Calculated properties

HISS predicts that a neutral H interstitial in Sr8ZnBi5 [I-4] (28-atom cell) has a density of states within about 0.4 eV of the Fermi level of 0.272 states/eV per atom.